Computed values

rhombohedral Li₂MgC₂O₆ (R-3) by PBE -> average volume per atom 9.7 Å3/atom
InGaS3 (Cm), (010) surface, 7.7 Å film by PBE -> surface energy γ 0.26 J m⁻²
rhombohedral InGaZnO₄ (indium gallium zinc oxide) (R3m), (11-20) surface, 4.9 Å slab by LDA -> average nearest-neighbor distance 1.916 Å, slab thickness between the outermost nuclei 3.493 Å, shortest interatomic distance 1.826 Å
Nb3MoS4Se4 (Pm), neutral Se vacancy (site 2 of 4), 24-atom cell by PBE+D3(BJ) -> average displacement of first-nearest-neighbor atoms away from the defect site 0.054 Å, maximum atomic displacement in the host lattice 0.301 Å
LiBO2 (P21/c), (010) surface, 4.4 Å film by PBEsol -> surface energy γ 1.14 J m⁻²
rhombohedral ZnSnO₃ (zinc tin trioxide) (R32), neutral Sn vacancy defect (Vac_Sn), supercell size: 40 atoms, reference: pure elements by PBEsol -> E_f 9.84 eV
ScCrC2 (P63/mmc), O substituting for C, 1 in 16 by PBEsol -> unit-cell parameter a 3.186 Å, cell length c 9.114 Å, d_avg (doped site to nearest atom) 2.064 Å, relative change in mean atomic volume -0.391 %
orthorhombic Pt₄Ni₂CuAgAl₈ (Imm2) by PBEsol -> density of states N(E) averaged over approximately EF ± 0.4 eV 0.293 states/eV per atom